Calculated properties

harmonic transition-state theory on optB88-vdW//rev-vdW-DF2 gives Al(CH₃)₃Cl* → Al(CH₃)₂Cl* + CH₃* on Al-terminated γ-TiAl(110) (remark: the same calculation in rev-vdW-DF2 missed its lab check on barriers) a decadic logarithm of the forward rate coefficient in s⁻¹ at 200 °C of 8.9, a decadic logarithm of the forward rate coefficient in s⁻¹ at 300 °C of 9.5, a decadic logarithm of the forward rate coefficient in s⁻¹ at 400 °C of 9.9 and a log10 of the reverse reaction rate per site in s⁻¹ at unit coverages and 300 °C of 5.6. HSE06 ΔSCF on r2SCAN geometries gives the F_O–Va_O complex in baddeleyite (zirconium oxide) (charge +1, on the O site with 4 Zr at 2.15 to 2.27 Å and the O site with 3 Zr at 2.05 to 2.16 Å, atom: O with 4 Zr at 2.13 to 2.33 Å, 2.6 Å from the defect) (remark: such values missed their lab check) an O 1s core-level shift relative to the same site in the perfect crystal of 0.37 eV and a ΔE_B(O 1s) relative to the perfect-crystal O site average of 0.62 eV. DFT (r2SCAN) predicts that an O atom (bonded to 2 In and 1 Zn; 3.64 Å from the defect) at interstitial H (charge -1; as a hydroxyl; nearest metals Ga at 2.4 Å, Zn at 2.5 Å, Ga at 3.1 Å, Ga at 3.6 Å and Zn at 3.6 Å) in low-density amorphous InGaZnO₄ (5.24 g/cm³) (remark: such values missed their lab check; a learned potential made the glass; it may ionize in a larger cell; metals trap two of the electrons, and in HSE06 such forms are almost never as stable as charge +1; includes a lasting rearrangement of the glass) has a C_Q (e²qQ/h) of ¹⁷O of 4.66 MHz and an EFG asymmetry parameter η of 0.70. DFT (r2SCAN) gives a Ga atom (neighbours O at 1.87, 1.91, 1.93, 2.06 and 2.11 Å; nearest metal Zn at 2.91 Å; 2.4 Å from the defect) at an O vacancy holding one H (charge 0; as H on metal; the missing O was bonded to 2 Ga and 2 Zn; nearest metals Zn at 1.9 Å, Zn at 2.0 Å, Ga at 2.4 Å, Ga at 2.4 Å and Zn at 3.1 Å) in amorphous Ga-Zn-O with Ga:Zn = 1:1 (remark: a learned potential made the glass; this form is never the stable one in HSE06) a s-projected atomic spin population (PAW sphere) of 0.003 electrons, a n_p↑ − n_p↓ within the atomic PAW sphere of 0.004 electrons and a d component of the site-projected spin magnetisation (PAW sphere) of 0.004 electrons.